The recoil ejection of SiF from the surface of Si(111), with one Cl on each top Si atom, then modified (Cl replaced by F: 5.2 per nm²) (kick along the outward normal to the group SiF as a whole, which has 3 Si-Si bonds to the surface and whose Si lies 2.06 Å below the highest atom, 1.15 nm² cell at 0 K) was studied in r2SCAN molecular dynamics (remark: not checked against measurements), where its estimated outward kinetic energy of the ejected SiF after a recoil of 7.684 eV equals 0.36 eV and its estimated outward kinetic energy of the ejected SiF after a recoil of 8.885 eV equals 1.73 eV.